Simulation summary

DFT (PBEsol) predicts that Fe$_{\mathrm{Sn}}$ in stannite copper cadmium tin selenide (1 in 4) has a substitution energy of 1.00 eV.
HSE06 hybrid DFT predicts that a (100)-oriented film of YMnSiN (about 7 Å thick (on the ordered crystal's own axes)) has a calculated band gap of 0.00 eV.
PBEsol+DMFT predicts that F$_{\mathrm{i}}^{0}$ in SrCu$_{2}$B$_{2}$O$_{6}$ (space group I4/mcm) (44-atom cell) (remark: not the ground state) has a largest lasting moment of a d shell in the paramagnet of 0.948 μB and a largest instantaneous moment of a d shell of 0.982 μB.
HISS gives the (100) surface of Ti8Ir2Ga (space group C2/m) (11.3 Å film) (remark: doubtful: it includes the strain energy of another functional's geometry) a surface energy of 2.70 J/m2.
BLYP predicts that the (11-20) surface of BaAgF6 (space group R-3m) (11.3 Å film) has a work function of 7.89 eV.
r2SCAN meta-GGA gives Li$_{\mathrm{Zn}}$ (6-fold site) in TaZn$_{2}$ (space group P6$_{3}$/mmc) (1 in 24) a density of states within about 0.4 eV of the Fermi level of 0.618 states/eV per atom.
vdW-DF3-opt2 gives Zr$_{4}$PdAu(110) (space group P4/mmm) (9.3 Å film) a work function of 3.97 eV.
TASK predicts that V$_{\mathrm{Rb}}^{0}$ (10-fold site) in Rb$_{5}$CoTeO$_{2}$ (space group P4/mmm) (36-atom cell) has a net spin moment of the cell of 9 μB and a largest spin moment on one atom of 2.118 μB.